Computed values

Within r2SCAN+U shifted to the HSE06 gap, CaGe<sub>2</sub>VO<sub>6</sub> (space group C2/c, no. 15) is found to have a long-wavelength refractive index of 1.89, a high-frequency dielectric constant of 3.57, a refractive index n (λ = 589 nm) of 1.96, an optical birefringence (λ → ∞) of 0.067, a Δn(589 nm) of 0.116 and a direct absorption onset at α = 1 μm⁻¹ of 1.92 eV. Within r2SCAN+U shifted to the HSE06 gap, NiLi<sub>6</sub>F<sub>8</sub> (space group Fm-3m, no. 225) is found to have a long-wavelength refractive index of 1.42, a high-frequency dielectric constant of 2.01, a refractive index n (λ = 589 nm) of 1.43, an Abbe number of 100, a direct absorption onset at α = 1 μm⁻¹ of 6.87 eV and a calculated absorption edge offset above E<sub>g</sub> of 0.16 eV. Measurements on ZnSO4 (zinkosite, Pnma) find a refractive index of 1.669 (at 589 nm). Within r2SCAN shifted to the HSE06 gap, ZnSO<sub>4</sub> (zinc sulphate) (space group Pmn2<sub>1</sub>, no. 31) is found to have a long-wavelength refractive index of 1.71, a high-frequency dielectric constant of 2.93, a refractive index n (λ = 589 nm) of 1.73, an optical birefringence (λ → ∞) of 0.022, a Δn(589 nm) of 0.022 and an Abbe number of 76. Ac<sub>2</sub>LaCs<sub>3</sub>Te<sub>6</sub> (space group C2/m, no. 12) was studied in r2SCAN+rVV10 shifted to the HSE06 gap, where its long-wavelength refractive index equals 2.34, its high-frequency dielectric constant equals 5.47, its refractive index n (λ = 589 nm) equals 2.56, its optical birefringence (λ → ∞) equals 0.095, its Δn(589 nm) equals 0.158 and its direct absorption onset at α = 1 μm⁻¹ equals 2.80 eV. Within r2SCAN+rVV10 shifted to the HSE06 gap, Ga<sub>2</sub>BaTe<sub>4</sub> (space group I422, no. 97) is found to have a long-wavelength refractive index of 2.77, a high-frequency dielectric constant of 7.66, a refractive index n (λ = 589 nm) of 3.20, an optical birefringence (λ → ∞) of 0.279, a Δn(589 nm) of 0.369 and a direct absorption onset at α = 1 μm⁻¹ of 2.32 eV. Within r2SCAN shifted to the HSE06 gap, NbZrO<sub>4</sub> (space group C2/m, no. 12) is found to have a long-wavelength refractive index of 2.37, a high-frequency dielectric constant of 5.62, a refractive index n (λ = 589 nm) of 2.46, an optical birefringence (λ → ∞) of 0.476, a Δn(589 nm) of 1.073 and a direct absorption onset at α = 1 μm⁻¹ of 1.40 eV. CdNi2Cl6 (space group P-31m) was studied in r2SCAN+U+rVV10 shifted to the HSE06 gap, where its long-wavelength refractive index equals 1.88, its high-frequency dielectric constant equals 3.54, its refractive index n (λ = 589 nm) equals 1.92, its optical birefringence (λ → ∞) equals 0.062, its Δn(589 nm) equals 0.068 and its Abbe number equals 34. ZnTl<sub>2</sub>Br<sub>8</sub> (space group C2/m, no. 12) was studied in r2SCAN+rVV10 shifted to the HSE06 gap, where its long-wavelength refractive index equals 2.10, its high-frequency dielectric constant equals 4.42, its refractive index n (λ = 589 nm) equals 2.27, its optical birefringence (λ → ∞) equals 0.189, its Δn(589 nm) equals 0.214 and its direct absorption onset at α = 1 μm⁻¹ equals 2.40 eV.